We ran PBEsol+DMFT on Cu<sub>2</sub>NiCoLa<sub>2</sub>Si<sub>4</sub> (space group #99) (+1.5% biaxial strain in the (110) plane) and found that its highest long-lived on-site d-electron moment in the paramagnetic (PM) phase is 0.124 μB, its largest unscreened (instantaneous) d-shell local moment is 1.372 μB and its quasiparticle mass renormalisation is 1.131.
We ran PBEsol0 on MgAg2SnS4 (space group I222) and found that its theoretical direct gap E<sub>g</sub>,dir is 3.382 eV.
When CdKCl<sub>2</sub>Br (space group #123) is calculated with evGW@r2SCAN, the theoretical bandgap energy is 4.32 eV.
We ran WC on Rb<sub>2</sub>PdHg<sub>2</sub>Cl<sub>8</sub> (rubidium palladium mercury chloride) (space group #12) (remark: doubtful: it relaxed to a cell whose proportions differ from the given one's by over 8%) and found that its heat of formation is -1.37 eV per atom.
We ran PBEsol+SOC on the Pd-Ag-Sn compound PdAgSn (space group #129) (on the lattice of PdNiSn) and found that its DOS within ~0.2 eV of E<sub>F</sub> is 0.386 states/eV per atom.
We ran r2SCAN+D3(BJ) on C<sub>14</sub>H<sub>24</sub>Pb<sub>2</sub> (space group #12) and found that its theoretical bandgap energy is 4.52 eV.
We ran MN12-SX on Ca<sub>2</sub>Al<sub>2</sub>Te<sub>5</sub> (calcium aluminum telluride) (space group #164) and found that its average electron effective mass is 0.20 mₑ.
We ran HSE06 on Mg3WAu12 (space group P4/mmm) and found that its theoretical bandgap energy is 0.00 eV.
We ran r2SCAN+rVV10 on the Mn-Ga-Al compound Mn<sub>4</sub>GaAl<sub>3</sub> (space group #47) (spins ferromagnetic) and found that its DOS within ~0.4 eV of E<sub>F</sub> is 0.510 states/eV per atom, its degree of spin polarisation around E<sub>F</sub> is -37.13 % and its maximum site-projected spin moment is 2.917 μB.
We ran LDA on Ag<sub>2</sub>TlNbO<sub>4</sub> (silver thallium niobium oxide) (space group #121) and found that its heat of formation is -1.47 eV per atom.
When Ba<sub>2</sub>GaNbO<sub>6</sub> (barium gallium niobium oxide) (space group #225) is calculated with vdW-DF-C09, the atomic volume is 13.1 Å³/atom.
We ran r²SCAN on Mn5FeCo4 (space group P4/mmm) (remark: doubtful) and found that its lowest Γ-point phonon frequency excluding acoustic modes (imaginary reported as negative) is 91.71 1/cm.